[DFT (LDA)] Pca2₁ HfO₂ with Sr on 6.25% and Nb on 12.5% of the cation sites, no applied stress, random alloy modelled by one Hf₂₆Nb₄Sr₂O₆₄ SQS, single-domain, axis convention: 1 the longest axis, 3 parallel to P on the fluorite-referenced branch (remark: not checked against measurements): piezoelectric strain constant d33 = -1.2 pm/V, piezoelectric strain constant d31 = -2.8 pm/V, piezoelectric strain constant d32 = -2.6 pm/V, piezoelectric strain constant d15 = -0.7 pm/V, piezoelectric strain constant d24 = 10.7 pm/V, film piezoelectric modulus d33,f under substrate clamping, along c = -2.99 pm/V
[DFT-PBEsol] polar orthorhombic (Pca21) HfO2 with S on 3.12% of the anion sites, stress-free, Hf32O62S2 cell, single domain, axis 1 the long one and 3 along the polarization as counted from fluorite (remark: not checked against measurements): piezoelectric strain constant d33 = -2.8 pm/V, piezoelectric strain constant d31 = -1.8 pm/V, piezoelectric strain constant d32 = -2.1 pm/V, piezoelectric strain constant d15 = -2.1 pm/V, piezoelectric strain constant d24 = 8.8 pm/V, film piezoelectric modulus d33,f under substrate clamping, along c = -4.10 pm/V
[DFT (LDA)] polar orthorhombic (Pca21) ZrO2 with Sc on 12.5% of the cation sites and Mo on 6.25% of the cation sites, stress-free, one quasi-random Zr26Sc4Mo2O64 cell, single domain, axis 1 the long one and 3 along the polarization as counted from fluorite (remark: not checked against measurements; uncertain, as one strain is very soft): piezoelectric strain constant d33 = -3.7 pm/V, piezoelectric strain constant d31 = -2.8 pm/V, piezoelectric strain constant d32 = -3.3 pm/V, piezoelectric strain constant d15 = -4.1 pm/V, piezoelectric strain constant d24 = 9.5 pm/V
[DFT (LDA)] La-doped polar orthorhombic HfO₂ (Pca2₁) with La on 6.25% of cation sites, compensating vacancies on 1.56% of O sites, and the dopants filling adjacent cation planes normal to b in turn, no applied stress, Hf₃₀La₂O₆₃ model cell, single-domain crystal, axis convention: 1 the longest axis, 3 parallel to P on the fluorite-referenced branch (remark: not checked against measurements): piezoelectric strain constant d33 = -3.8 pm/V, piezoelectric strain constant d31 = -2.2 pm/V, piezoelectric strain constant d32 = -1.5 pm/V, piezoelectric strain constant d15 = -3.0 pm/V, piezoelectric strain constant d24 = 7.4 pm/V, film piezoelectric modulus d33,f under substrate clamping, along c = -5.08 pm/V
[DFT-r2SCAN] Pca2₁ ZrO₂ with Al on 3.12% and V on 3.12% of the cation sites, no applied stress, random alloy modelled by one Zr₃₀AlVO₆₄ SQS, single-domain, axis convention: 1 the longest axis, 3 parallel to P on the fluorite-referenced branch (remark: not checked against measurements): piezoelectric strain constant d33 = -2.0 pm/V, piezoelectric strain constant d31 = -7.8 pm/V, piezoelectric strain constant d32 = -2.5 pm/V, piezoelectric strain constant d15 = -9.2 pm/V, piezoelectric strain constant d24 = 13.3 pm/V, film piezoelectric modulus d33,f under substrate clamping, along c = -4.61 pm/V
[DFT-r2SCAN] Y-substituted polar orthorhombic Hf₀.₂₅Zr₀.₇₅O₂ with Y on 6.25% of cation sites and 1.56% of the O sites vacant to compensate it, no applied stress, random alloy modelled by one Zr₂₃Hf₇Y₂O₆₃ SQS, single-domain, axis convention: 1 the longest axis, 3 parallel to P on the fluorite-referenced branch (remark: not checked against measurements): piezoelectric strain constant d33 = -1.7 pm/V, piezoelectric strain constant d31 = -2.8 pm/V, piezoelectric strain constant d32 = -2.8 pm/V, piezoelectric strain constant d15 = -3.2 pm/V, piezoelectric strain constant d24 = 8.1 pm/V, film piezoelectric modulus d33,f under substrate clamping, along c = -3.43 pm/V
[DFT (LDA)] HfO₂ (polar orthorhombic, No. 29) doped with La on 6.25% of cation sites and H on 3.12% of anion sites, no applied stress, random alloy modelled by one Hf₃₀La₂O₆₂H₂ SQS, single-domain, axis convention: 1 the longest axis, 3 parallel to P on the fluorite-referenced branch (remark: not checked against measurements): piezoelectric strain constant d33 = -2.9 pm/V, piezoelectric strain constant d31 = -1.6 pm/V, piezoelectric strain constant d32 = -1.7 pm/V, piezoelectric strain constant d15 = -1.8 pm/V, piezoelectric strain constant d24 = 6.6 pm/V, film piezoelectric modulus d33,f under substrate clamping, along c = -4.11 pm/V
[DFT (LDA)] polar orthorhombic Pca2_1 phase of HfO₂ with 12.5% of its cations replaced by La plane by plane in adjacent planes normal to its a axis and 3.12% of its O sites vacant for charge compensation, no applied stress, Hf₂₈La₄O₆₂ model cell, single-domain crystal, axis convention: 1 the longest axis, 3 parallel to P on the fluorite-referenced branch (remark: not checked against measurements): piezoelectric strain constant d33 = -0.9 pm/V, piezoelectric strain constant d31 = 1.1 pm/V, piezoelectric strain constant d32 = -1.9 pm/V, piezoelectric strain constant d15 = 2.1 pm/V, piezoelectric strain constant d24 = 12.1 pm/V, film piezoelectric modulus d33,f under substrate clamping, along c = -1.24 pm/V
[DFT-PBEsol] Pca2₁ ZrO₂ with Ca on 6.25% and Mo on 6.25% of the cation sites, no applied stress, random alloy modelled by one Zr₂₈Ca₂Mo₂O₆₄ SQS, single-domain, axis convention: 1 the longest axis, 3 parallel to P on the fluorite-referenced branch (remark: not checked against measurements; uncertain, as one strain is very soft): piezoelectric strain constant d33 = -3.1 pm/V, piezoelectric strain constant d31 = -5.3 pm/V, piezoelectric strain constant d32 = -3.3 pm/V, piezoelectric strain constant d15 = -4.2 pm/V, piezoelectric strain constant d24 = 11.7 pm/V
[r²SCAN+rVV10] polar orthorhombic (Pca21) ZrO2 with C on 1.56% of the anion sites and compensating vacancies on 1.56% of the O sites, stress-free, Zr32CO62 cell, single domain, axis 1 the long one and 3 along the polarization as counted from fluorite (remark: not checked against measurements): piezoelectric strain constant d33 = -1.5 pm/V, piezoelectric strain constant d31 = -1.9 pm/V, piezoelectric strain constant d32 = -2.8 pm/V, piezoelectric strain constant d15 = -1.7 pm/V, piezoelectric strain constant d24 = 11.2 pm/V, film piezoelectric modulus d33,f under substrate clamping, along c = -3.00 pm/V
[DFT-PBEsol] Hf₀.₇₅Zr₀.₂₅O₂:Si (Pca2₁, Si on 3.12% of cation sites), no applied stress, random alloy modelled by one Hf₂₃Zr₈SiO₆₄ SQS, single-domain, axis convention: 1 the longest axis, 3 parallel to P on the fluorite-referenced branch (remark: not checked against measurements): piezoelectric strain constant d33 = -2.2 pm/V, piezoelectric strain constant d31 = -4.6 pm/V, piezoelectric strain constant d32 = -1.8 pm/V, piezoelectric strain constant d15 = -5.5 pm/V, piezoelectric strain constant d24 = 10.1 pm/V, film piezoelectric modulus d33,f under substrate clamping, along c = -4.05 pm/V
[DFT (LDA)] Ag-substituted polar orthorhombic Hf₀.₅Zr₀.₅O₂ with Ag on 6.25% of cation sites and 4.69% of the O sites vacant to compensate it, no applied stress, random alloy modelled by one Hf₁₅Zr₁₅Ag₂O₆₁ SQS, single-domain, axis convention: 1 the longest axis, 3 parallel to P on the fluorite-referenced branch (remark: not checked against measurements; functionals disagree widely): piezoelectric strain constant d33 = -2.3 pm/V, film piezoelectric modulus d33,f under substrate clamping, along c = -2.53 pm/V
[DFT-PBEsol] Pca2₁ Hf₀.₅Zr₀.₅O₂ with Al on 12.5% and Mo on 6.25% of the cation sites, no applied stress, random alloy modelled by one Hf₁₃Zr₁₃Al₄Mo₂O₆₄ SQS, single-domain, axis convention: 1 the longest axis, 3 parallel to P on the fluorite-referenced branch (remark: not checked against measurements; uncertain, as one strain is very soft): piezoelectric strain constant d33 = -3.4 pm/V, piezoelectric strain constant d31 = -11.6 pm/V, piezoelectric strain constant d32 = -3.2 pm/V, piezoelectric strain constant d15 = -14.8 pm/V, piezoelectric strain constant d24 = 9.9 pm/V
[DFT-PBEsol] Hf₀.₅Zr₀.₅O₂ (polar orthorhombic, No. 29) doped with Sc on 6.25% of cation sites and H on 3.12% of anion sites, no applied stress, random alloy modelled by one Hf₁₅Zr₁₅Sc₂O₆₂H₂ SQS, single-domain, axis convention: 1 the longest axis, 3 parallel to P on the fluorite-referenced branch (remark: not checked against measurements): piezoelectric strain constant d33 = -1.9 pm/V, piezoelectric strain constant d31 = -2.2 pm/V, piezoelectric strain constant d32 = -2.5 pm/V, piezoelectric strain constant d15 = -2.7 pm/V, piezoelectric strain constant d24 = 7.8 pm/V, film piezoelectric modulus d33,f under substrate clamping, along c = -3.47 pm/V
[DFT-PBEsol] wurtzite AlN with Mg and Zr substituting for 25% and 25% of all cations, respectively, and confined to every second (0001) plane, Al₂₄Mg₁₂Zr₁₂N₄₈ periodic cell, no epitaxial constraint, relaxed lattice, free of domain walls (remark: the same calculation in r2SCAN+rVV10 missed its lab check): piezoelectric strain constant d33 = 24.4 pm/V, piezoelectric strain constant d31 = -9.0 pm/V, piezoelectric strain constant d15 = -6.2 pm/V, film piezoelectric modulus d33,f under substrate clamping, along c = 12.60 pm/V
[DFT-PBEsol] w-GaN with 4.17% As on the anion sublattice, Ga₄₈N₄₆As₂ periodic cell, no epitaxial constraint, relaxed lattice, free of domain walls (remark: the same calculation in r2SCAN+rVV10 missed its lab check): piezoelectric strain constant d33 = 2.8 pm/V, piezoelectric strain constant d31 = -1.4 pm/V, piezoelectric strain constant d15 = -3.0 pm/V, film piezoelectric modulus d33,f under substrate clamping, along c = 2.10 pm/V
[r²SCAN+rVV10] Na-substituted polar orthorhombic Hf₀.₅Zr₀.₅O₂ with Na on 6.25% of cation sites and 4.69% of the O sites vacant to compensate it, no applied stress, random alloy modelled by one Hf₁₅Zr₁₅Na₂O₆₁ SQS, single-domain, axis convention: 1 the longest axis, 3 parallel to P on the fluorite-referenced branch (remark: not checked against measurements): piezoelectric strain constant d33 = -1.3 pm/V, piezoelectric strain constant d31 = 8.6 pm/V, piezoelectric strain constant d32 = -7.0 pm/V, piezoelectric strain constant d15 = 4.1 pm/V, piezoelectric strain constant d24 = 12.1 pm/V, film piezoelectric modulus d33,f under substrate clamping, along c = -1.32 pm/V
[DFT-PBEsol] polar orthorhombic (Pca21) ZrO2 with Ho on 18.8% of the cation sites and compensating vacancies on 4.69% of the O sites, stress-free, one quasi-random Zr26Ho6O61 cell, single domain, axis 1 the long one and 3 along the polarization as counted from fluorite (remark: not checked against measurements; the polar phase is strongly distorted; a more distorted form of the stress-free polar phase is lower): piezoelectric strain constant d33 = -0.7 pm/V, piezoelectric strain constant d31 = 5.0 pm/V, piezoelectric strain constant d32 = -1.6 pm/V, piezoelectric strain constant d15 = 5.6 pm/V, piezoelectric strain constant d24 = 15.3 pm/V, film piezoelectric modulus d33,f under substrate clamping, along c = -0.03 pm/V
[r²SCAN+rVV10] HfO₂ (polar orthorhombic, No. 29) doped with La on 3.12% of cation sites and H on 1.56% of anion sites, no applied stress, random alloy modelled by one Hf₃₁LaO₆₃H SQS, single-domain, axis convention: 1 the longest axis, 3 parallel to P on the fluorite-referenced branch (remark: not checked against measurements): piezoelectric strain constant d33 = -2.2 pm/V, piezoelectric strain constant d31 = -2.7 pm/V, piezoelectric strain constant d32 = -1.8 pm/V, piezoelectric strain constant d15 = -2.6 pm/V, piezoelectric strain constant d24 = 6.1 pm/V, film piezoelectric modulus d33,f under substrate clamping, along c = -3.64 pm/V
[DFT-HSE06] polar orthorhombic (Pca21) HfO2 with Se on 3.12% of the anion sites, stress-free, Hf32O62Se2 cell, single domain, axis 1 the long one and 3 along the polarization as counted from fluorite (remark: not checked against measurements): piezoelectric strain constant d33 = -2.1 pm/V, piezoelectric strain constant d31 = -2.6 pm/V, piezoelectric strain constant d32 = -3.1 pm/V, piezoelectric strain constant d15 = -3.4 pm/V, piezoelectric strain constant d24 = 8.2 pm/V, film piezoelectric modulus d33,f under substrate clamping, along c = -3.87 pm/V
[DFT-r2SCAN] Pca2₁ HfO₂ with Al on 6.25% and Mo on 3.12% of the cation sites, no applied stress, random alloy modelled by one Hf₂₉Al₂MoO₆₄ SQS, single-domain, axis convention: 1 the longest axis, 3 parallel to P on the fluorite-referenced branch (remark: not checked against measurements; uncertain, as one strain is very soft): piezoelectric strain constant d33 = -5.6 pm/V, piezoelectric strain constant d31 = -21.3 pm/V, piezoelectric strain constant d32 = -2.8 pm/V, piezoelectric strain constant d15 = -19.4 pm/V, piezoelectric strain constant d24 = 2.7 pm/V